1. NaCl-type ScS: LDA bulk modulus 124 GPa
2. SrLaZnSbO6 (F-43m): r2SCAN (remark: doubtful) hole mass (harmonic mean over directions) 0.676 m_e
3. ScInN2 (Pmmn): MS2 calculated smallest direct gap 2.244 eV
4. Zn$_{4}$SnSiO$_{8}$ (#82): PBE calculated smallest direct gap 1.949 eV